{"formula": "amorphous SiO2 with 4.1 OH/nm²", "case": "MoF6 adsorbed on a full inhibitor layer of (dimethylamino)trimethylsilane (bound by SiMe3(NMe2) + H* → SiC3H9* + C2H7N; 2.8 per nm²), 1.45 nm² cell", "xc": "r²SCAN+rVV10", "remark": "not checked against measurements; one patch of a glass that a learned potential made; the slab has a lower form", "non-dissociative adsorption energy (negative if bound) [eV]": -0.36}